{"formula": "ZrCaN₂", "sg": "R-3m, #166", "case": "P = 4 GPa", "xc": "r²SCAN", "lattice constant a [Å]": 3.291, "lattice constant c [Å]": 16.69, "density [g/cm^3]": 5.071, "mean NN distance [Å]": 2.303, "shortest N nearest-neighbour distance [Å]": 2.247, "longest N bond length in the first coordination shell [Å]": 2.473}
{"formula": "PtPd₂Cs₂Se₄", "sg": "Fmmm, #69", "case": "+1.5% isotropic strain within the (010) plane", "xc": "PBEsol", "remark": "doubtful", "static relative permittivity": 10.7}
{"formula": "Zn₂Sc", "sg": "Fd-3m, #227", "xc": "PBEsol", "cell volume per atom [Å3/atom]": 16.2}
{"formula": "GeBi₄Te₇", "sg": "P-3m1, #164", "case": "-1.6% uniaxial deformation along [11-20]", "xc": "GFN1-xTB (tight binding)", "lowest zone-centre optic mode frequency (negative when imaginary) [1/cm]": -151.9}